Calculated properties

With DFT (r2SCAN), we obtain for Co3Ni5 (P2/m) a red-green coordinate a* minus yellow-blue coordinate b* of 1.2.
Calculations on CaRhBi<sub>2</sub> (P4/nmm) (wavelength: 633, thickness: 10) with DFT (PBEsol) yield a red-green coordinate a* minus yellow-blue coordinate b* of -11.3.
With DFT (r2SCAN), we obtain for FeCo2 (I4/mmm) a red-green coordinate a* minus yellow-blue coordinate b* of 6.2.
Calculations on Sc7Ga2Te2 (C2/m) (wavelength: 633, thickness: 10) with DFT (PBEsol) yield a red-green coordinate a* minus yellow-blue coordinate b* of -2.9.
Calculations on ScMg3Pt4 (Pmma) with DFT (r2SCAN) yield a red-green coordinate a* minus yellow-blue coordinate b* of -8.7.
With DFT (r2SCAN), we obtain for PrRe<sub>4</sub>Si<sub>2</sub> (Cmmm) a red-green coordinate a* minus yellow-blue coordinate b* of 6.4.
Calculations on TiPt4Zn3 (Pmma) with DFT (r2SCAN) yield a red-green coordinate a* minus yellow-blue coordinate b* of 0.2.
With DFT (r2SCAN), we obtain for Zr<sub>5</sub>AlSn<sub>2</sub> (I4/mcm) a red-green coordinate a* minus yellow-blue coordinate b* of -0.6.
Calculations on rock salt YSb (Fm-3m) with DFT (r2SCAN) yield a red-green coordinate a* minus yellow-blue coordinate b* of -0.4.
Calculations on ZnSiBi<sub>2</sub> (P-4m2) with r2SCAN+rVV10 yield a red-green coordinate a* minus yellow-blue coordinate b* of 7.7.
With r2SCAN+rVV10, we obtain for Sc<sub>4</sub>Sb<sub>3</sub>Te (Cmmm) a red-green coordinate a* minus yellow-blue coordinate b* of -3.2.
With DFT (r2SCAN), we obtain for Ti<sub>4</sub>NbN<sub>4</sub> (I4/m) a red-green coordinate a* minus yellow-blue coordinate b* of -9.1.
Calculations on Y<sub>3</sub>MnCo<sub>8</sub> (R3m) with DFT (r2SCAN) yield a red-green coordinate a* minus yellow-blue coordinate b* of -3.1.
With DFT (r2SCAN), we obtain for Y<sub>3</sub>Cu<sub>2</sub>Ga<sub>7</sub> (Cmmm) a red-green coordinate a* minus yellow-blue coordinate b* of 0.8.
Calculations on ThGeS (I4/mmm) with r2SCAN+rVV10 yield a red-green coordinate a* minus yellow-blue coordinate b* of -0.8.
With DFT (r2SCAN), we obtain for Cr<sub>2</sub>Mn<sub>3</sub>Ga (P4/mmm) a red-green coordinate a* minus yellow-blue coordinate b* of 4.3.
Calculations on BaRh<sub>3</sub>Ga<sub>2</sub> (P6/mmm) with DFT (r2SCAN) yield a red-green coordinate a* minus yellow-blue coordinate b* of -7.1.
Calculations on ScTi<sub>2</sub>N (Cmmm) with DFT (r2SCAN) yield a red-green coordinate a* minus yellow-blue coordinate b* of -12.3.
With DFT (r2SCAN), we obtain for ZrNb2C3 (P-3m1) a red-green coordinate a* minus yellow-blue coordinate b* of 10.1.
Calculations on LaMgGeSi (I4<sub>1</sub>/amd) with DFT (r2SCAN) yield a red-green coordinate a* minus yellow-blue coordinate b* of 0.7.
With DFT (r2SCAN), we obtain for Mn<sub>3</sub>CoSi<sub>4</sub> (R3) a red-green coordinate a* minus yellow-blue coordinate b* of -3.2.
Calculations on Cr3Si-type Nb<sub>3</sub>Si with DFT (r2SCAN) yield a red-green coordinate a* minus yellow-blue coordinate b* of -6.4.
Calculations on Hf<sub>5</sub>Ge<sub>3</sub> (P6<sub>3</sub>/mcm) with DFT (r2SCAN) yield a red-green coordinate a* minus yellow-blue coordinate b* of -6.5.
Calculations on La<sub>4</sub>Te<sub>3</sub> (I-43d) with r2SCAN+rVV10 yield a red-green coordinate a* minus yellow-blue coordinate b* of -21.2.
With r2SCAN+rVV10, we obtain for Zr<sub>5</sub>Sn<sub>3</sub>Si (P6<sub>3</sub>/mcm) a red-green coordinate a* minus yellow-blue coordinate b* of -3.8.
With r2SCAN+rVV10, we obtain for Bi<sub>4</sub>Sb<sub>3</sub>Te (Pm) a red-green coordinate a* minus yellow-blue coordinate b* of 0.4.
Calculations on Sc<sub>4</sub>GaTe<sub>3</sub> (P2/c) with r2SCAN+rVV10 yield a red-green coordinate a* minus yellow-blue coordinate b* of -2.5.
Calculations on ThMg (Pm-3m) with DFT (r2SCAN) yield a red-green coordinate a* minus yellow-blue coordinate b* of 1.6.
Calculations on CrTiTe<sub>4</sub> (C2/m) with DFT (r2SCAN) yield a red-green coordinate a* minus yellow-blue coordinate b* of 0.8.
Calculations on Y2In2Se (R-3m) with DFT (r2SCAN) yield a red-green coordinate a* minus yellow-blue coordinate b* of -14.8.
With DFT (r2SCAN), we obtain for LaAg<sub>4</sub>Si<sub>2</sub> (Cmmm) a red-green coordinate a* minus yellow-blue coordinate b* of -1.9.
Calculations on Hf<sub>3</sub>Si<sub>2</sub> (P4/mbm) with r2SCAN+rVV10 yield a red-green coordinate a* minus yellow-blue coordinate b* of -3.7.